Simulation summary

Task: estimate the HISS result for interstitial O in amorphous In-Ga-Zn oxide (In:Ga:Zn = 4:2:3) (at a site where it rests at charge 0 as a peroxide ion, with O bonded to In at 2.14 Å, In at 2.25 Å, In at 2.34 Å, and O bonded to In at 2.15 Å) (remark: a learned potential made the glass; not checked against measurements, and a related check on crystals missed; a single hole may be bound too weakly; one site in one model).
Answer: (0/1-) CTL below the CBM 0.67 eV and (0/1-) CTL above the VBM 2.47 eV